Computed values

At the r2SCAN meta-GGA level, Fe in an interstitial position (Fe_i) in pentatitanium trisilicide in P63/mcm shows an atomic magnetic moment of iron of 0 Bohr magnetons, a relaxation volume of 9.5 Å^3, a nearest Fe–Ti separation of 2.06 Å and a nearest Fe–Si separation of 2.67 Å.
At the optB86b-vdW on r2SCAN geometries level, Fe diffusing by the vacancy mechanism in niobium diboride in P6/mmm (on Nb's site, paired with a vacancy of Nb) shows a transition-state iron magnetic moment of 0.4 Bohr magnetons.
According to RPBE on r2SCAN geometries, Fe diffusing by the vacancy mechanism in hafnium carbide in Fm-3m (on C's site, paired with a vacancy of C) has a transition-state iron magnetic moment of 1.46 Bohr magnetons.